Formula; Case; Theory; Remark; ΔE_rxn (electronic) [eV]; Gibbs free energy change at 200 °C for gaseous reactants and products each at 1 bar [eV]; Gibbs free energy change at 300 °C for gaseous reactants and products each at 1 bar [eV]; Gibbs free energy change at 400 °C for gaseous reactants and products each at 1 bar [eV]
the reaction Ni(EtCp)2(g) + 14 O2(g) → Ni(s) + 14 CO2(g) + 9 H2(g); -; optB88-vdW//rev-vdW-DF2; this method missed its lab check, putting depositions too far uphill; -55.63; -60.96; -61.81; -62.69
the reaction MoCl5(g) + 39/4 SiH2I2(g) → MoSi2(s) + 5/4 SiCl4(g) + 13/2 SiHI3(g) + 13/2 H2(g); -; optB88-vdW//rev-vdW-DF2; this method missed its lab check, putting depositions too far uphill; -4.53; -5.80; -6.03; -6.27
CoH(PF3)4(g) + (4/3) O3(g) = Co(s) + 4 POF3(g) + (1/2) H2(g); -; rev-vdW-DF2; this method missed its lab check, putting depositions too far uphill; -10.74; -12.07; -12.35; -12.60
reaction 3/2 Mo2N(s) + MoCl5(g) → 5/2 MoCl2(s) + 3/2 MoN(s); -; optB88-vdW//rev-vdW-DF2; this method missed its lab check, putting depositions too far uphill; -3.38; -2.05; -1.80; -1.54
reaction Ir(CH2CHCH2)(CO)3(g) → Ir(s) + 3/2 C2H2(g) + 3 CO(g) + H2(g); -; RPBE//rev-vdW-DF2; this method missed its lab check, putting depositions too far uphill; 5.03; 1.54; 0.92; 0.29
reaction 2 Ni(iPr-dad)2(g) + 3 [Al(CH3)2Cl]2(g) → Ni2Al3(s) + 3/2 AlCl3(g) + 3/2 AlCl(g) + 12 CH3CCH(g) + 8 HCN(g) + 22 H2(g); iPr-dad: 1,4-diisopropyl-1,4-diazabutadiene; rev-vdW-DF2; this method missed its lab check, putting depositions too far uphill; 48.13; 14.71; 8.99; 3.25
the reaction Pt(CH3)3Cp(g) → Pt(s) + 9/2 C(s) + 7/2 CH4(g); -; RPBE//rev-vdW-DF2; this method missed its lab check, putting depositions too far uphill; -4.32; -5.64; -5.89; -6.12
the reaction Pt(acac)2(g) + 23 O3(g) → Pt(s) + 10 CO2(g) + 23 O2(g) + 7 H2O(g); acac: acetylacetonate; rev-vdW-DF2; this method missed its lab check, putting depositions too far uphill; -78.39; -89.14; -91.44; -93.68
the reaction Rh(CH2CHCH2)(CO)2(g) + 3 NH3(g) → Rh(s) + 3 HCN(g) + 2 CO(g) + 11/2 H2(g); -; optB88-vdW//rev-vdW-DF2; this method missed its lab check, putting depositions too far uphill; 7.11; 1.78; 0.94; 0.09
the reaction 1/2 [ScBr3]2(g) + 5/2 SiH3N(CH3)2(g) → ScSi(s) + 5/2 CH3NCH2(g) + 3/2 SiBr2(g) + 5 H2(g); -; rev-vdW-DF2; this method missed its lab check, putting depositions too far uphill; 6.78; 2.48; 1.73; 0.97
the reaction TiCpCl3(g) + 7/4 Si2H6(g) → TiSi2(s) + CpH(g) + 3/2 SiCl2(g) + 19/4 H2(g); -; optB88-vdW//rev-vdW-DF2; this method missed its lab check, putting depositions too far uphill; 2.78; 0.06; -0.46; -0.97
reaction MoOCl4(g) + 4/7 (CH3)2NNH2(g) → Mo(s) + 4/7 HCN(g) + 4/7 CO(g) + 2/7 N2(g) + 3/14 O2(g) + 4 HCl(g); -; RPBE//rev-vdW-DF2; this method missed its lab check, putting depositions too far uphill; 3.30; 0.07; -0.50; -1.08
reaction Ti(N(CH3)2)3Cp(g) + SiCl4(g) → TiSi(s) + 4 C2H4(g) + 3 HCN(g) + 4 HCl(g); -; RPBE//rev-vdW-DF2; this method missed its lab check, putting depositions too far uphill; 8.74; 1.22; -0.15; -1.52
the reaction Zr(CH3O)(MeCp)2(CH3)(g) + 11/4 [Al(CH3)2Cl]2(g) → ZrAl3(s) + 2/3 Al(CH3)3(g) + 11/6 AlCl3(g) + 11/3 cyclo[C(CH2)CHCHCHCH](g) + CO(g) + 25/2 H2(g); -; r²SCAN+rVV10//rev-vdW-DF2; this method missed its lab check, putting depositions too far uphill; 19.09; 7.52; 5.63; 3.73
the reaction Ru(cymene)(chd)(g) + 2/3 O3(g) → Ru(s) + cyclo[C(C(CH2)(CH3))CHCHC(CH3)CHCH](g) + C6H6(g) + 2 H2O(g); chd: 1,3-cyclohexadiene, cymene: p-cymene; RPBE//rev-vdW-DF2; this method missed its lab check, putting depositions too far uphill; -5.80; -7.76; -8.15; -8.53
reaction Cu(hfac)(cod)(g) + 5/2 H2(g) + 4 O2(g) → Cu(s) + cod(g) + 5 CO2(g) + 6 HF(g); cod: 1,5-cyclooctadiene, hfac: hexafluoroacetylacetonate; optB88-vdW//rev-vdW-DF2; this method missed its lab check, putting depositions too far uphill; -19.16; -22.23; -22.92; -23.60